Computed values

trigonal Hf2TiN3 (No. 164)
functional: r2SCAN
formation enthalpy: -1.9 eV per atom

orthorhombic CaB2C6 (No. 42)
functional: HSEsol
formation enthalpy: -0.2 eV per atom

monoclinic U2Re (No. 12), no spin
functional: r2SCAN
formation enthalpy: 0.0 eV per atom

tetragonal Ti3InN (No. 123), no spin
functional: r2SCAN
formation enthalpy: -1.0 eV per atom

hexagonal Nb3WSe8 (No. 194)
functional: r2SCAN+rVV10
formation enthalpy: -0.9 eV per atom

orthorhombic CaIrIn2 (No. 63)
functional: r2SCAN
formation enthalpy: -0.6 eV per atom

cubic HgCd3Te4 (No. 215)
functional: r2SCAN+rVV10
formation enthalpy: -0.4 eV per atom

Li6Ba2Mg (C2/m)
functional: r2SCAN
formation enthalpy: 0.0 eV per atom

wolframite-type GaTaO4 (P2/c)
functional: r2SCAN
formation enthalpy: -2.7 eV per atom

cubic Ti6AlSb (No. 200)
functional: r2SCAN
formation enthalpy: -0.3 eV per atom

Ca16Al24Cr3NbO64 (I-4)
functional: r2SCAN
formation enthalpy: -3.1 eV per atom

monoclinic Sr2BeN2 (No. 12)
functional: HSE06
formation enthalpy: -0.7 eV per atom

rhombohedral Fe53Bi (No. 155)
functional: r2SCAN
formation enthalpy: 0.2 eV per atom

BaLa2ZnO5 (I4/mcm)
functional: r2SCAN0
formation enthalpy: -3.1 eV per atom

tetragonal ZrMo2Al4 (No. 139)
functional: r2SCAN
formation enthalpy: -0.4 eV per atom

orthorhombic HfCoGe (No. 62)
functional: r2SCAN
formation enthalpy: -0.6 eV per atom